In the lab, SnS2 (P-3m1) shows an electron affinity of 4.2 eV. At the PBE level, a (1 1 0) slab of SnS$_2$ (tin disulfide) [I$\bar{4}$2d] (8.1 Å thick) shows an electron affinity (EA) of 4.9 eV. According to LDA, IrPd$_3$ [Pm$\bar{3}$m] has a volume per atom of 14 A^3/atom.